Calculated properties

Formula; Symmetry; Functional; Remark; Lowest q = 0 optical phonon frequency ν_opt (minus sign if imaginary) [1/cm]
trigonal CdPtF6; P-31c; GGA-PBEsol; -; 68.28
tetragonal WRu4; I4/m; MACE-MPA-0 (machine-learned potential); -; 110.4
trigonal Cr4Cd2CAs; P-3m1; GGA-PBEsol; "not the ground state; doubtful"; 58.54
orthorhombic ScCu3O6; Cmmm; SevenNet-0 (machine-learned potential); -; 100.3